First-principles data

The magnesium-fluorine pair (Mg_Si–F_i) in 4H-SiC (4H polytype, charge +1, spin 1, on the quasi-cubic site of Si, about Cs symmetry) was studied in hybrid DFT (HSE06), where its net spin on all the C atoms equals 1.81 electrons, its net spin on all the F atoms equals 0.04 electrons, its net spin on all the Mg atoms equals 0.09 electrons and its net spin on all the Si atoms equals 0.06 electrons.
Within r²SCAN on HSE06 geometries, the carbon-chlorine pair (C_O–Cl_O) in monoclinic ZrO2 (charge 0, spin 1/2, on the O site with 4 Zr at a mean 2.21 Å and the O site with 3 Zr at a mean 2.09 Å, about C1 symmetry) (remark: this charge is never the stable one) is found to have a net spin on all the C atoms of 0.65 electrons, a net spin on all the Cl atoms of 0.09 electrons, a net spin on all the O atoms of 0.10 electrons and a net spin on all the Zr atoms of 0.15 electrons.
Mg on C's site next to interstitial C in C (Fd-3m) (charge -1, spin 1/2, about Cs symmetry) was studied in PBEsol on HSE06 geometries, where its net spin on all the C atoms equals 1.00 electrons and its net spin on all the Mg atoms equals 0.00 electrons.
Within r²SCAN on HSE06 geometries, the carbon-hafnium pair (C_Si–Hf_Si) in α-quartz SiO2 (P3_221) (charge +1, spin 1/2, about C1 symmetry) is found to have a net spin on all the C atoms of 0.00 electrons, a net spin on all the Hf atoms of 0.00 electrons, a net spin on all the O atoms of 1.01 electrons and a net spin on all the Si atoms of -0.01 electrons.